Simulation summary

We ran r2SCAN meta-GGA on ScMnAsO (P4/nmm) and found that its energy separation to the next valence band of the same spin is 0.00 eV.